| formula | symmetry | system | method | remark | result | experiment |
|---|---|---|---|---|---|---|
| lithium hydroxide | P4/nmm | -2.4% [110] uniaxial strain | PBE+D3(BJ) | doubtful | lattice constant c 4.115 Å | unstrained LiOH (P4/nmm): a = 3.553, c = 4.348 Å |
| ScInAlN3 | P3m1 | -1.5% biaxial strain in the (10-10) plane | LDA | - | lattice constant c 7.440 Å; density 6.172 g/cm³; mean distance to the nearest neighbour 2.128 Å; shortest distance from In to its first shell of neighbours 2.232 Å; longest distance from In to its first shell of neighbours 2.289 Å; strain normal to the (10-10) plane 0.983 % | - |
| PbCaRu2O6 | I-42m | -1% uniaxial strain along [100] | PBE | - | lattice constant c 8.050 Å; density 7.472 g/cm³; mean distance to the nearest neighbour 2.100 Å; shortest distance from O to its first shell of neighbours 2.000 Å; longest distance from O to its first shell of neighbours 2.013 Å; mean transverse strain 0.338 % | - |
| copper(I) bromide-IV | - | (001) biaxial strain, ε = +2.25% | PBE+D3(BJ) | doubtful: the cell may not be fully relaxed | lattice constant c 5.571 Å; density 5.676 g/cm³; mean distance to the nearest neighbour 2.507 Å; shortest distance from Cu to its first shell of neighbours 2.507 Å; strain normal to the (001) plane -2.951 % | unstrained CuBr (F-43m): density 5.05 g/cm³ |